Simulation summary

diamond cubic Si [Fd-3m], B on Si's site next to a vacancy of Si, charge -1, spin 1, about C3v symmetry, nucleus: Si with 4 Si at 2.36 to 2.37 Å, 3.99 Å from the atom with the most spin, mean of 6 alike
functional: DD-PBE0 on HSE06 geometries
remark: the isotropic part lacks core polarization
isotropic ²⁹Si hyperfine coupling a: -12.4 MHz
axial ²⁹Si hyperfine coupling b (A∥ = a + 2b): -1.97 MHz

4H-SiC [P63mc], vacancy of C next to a vacancy of Si, 4H polytype, charge -3, spin 1/2, on the hexagonal site of C and the quasi-cubic site of Si, about Cs symmetry, nucleus: Si with 4 C at 1.88 Å, 3.06 Å from the atom with the most spin, mean of 2 alike
functional: DD-PBE0 on HSE06 geometries
remark: the isotropic part lacks core polarization
isotropic ²⁹Si hyperfine coupling a: -24.6 MHz
axial ²⁹Si hyperfine coupling b (A∥ = a + 2b): -2.15 MHz